Sc₂SnO₂ (space group I4/mmm, No. 139), (100) facet, thickness t = 5.3 Å
functional: HSE06
remark: doubtful: it includes the strain energy of another functional's geometry
surface energy: 1.00 J/m²

Ti₅Te₄ (space group I4/m, No. 87), Cr_Ti (12-fold site), substituted fraction x = 1/15
functional: SOGGA
density of states within about 0.4 eV of the Fermi level: 0.863 states/eV per atom

ordered Hf₀.₅Zr₀.₃₇₅Ti₀.₁₂₅ (space group Pmn2₁, No. 31), Na_Zr (site 1 of 2), substituted fraction x = 1/12
functional: r2SCAN+SOC
density of states within about 0.4 eV of the Fermi level: 0.948 states/eV per atom

BeCuSeTe (space group Cc)
functional: PBEsol
density of states within about 0.4 eV of the Fermi level: 0.539 states/eV per atom
energy of mixing from Be2SeTe and Cu2SeTe in the I-42d structure: 41.54 meV/atom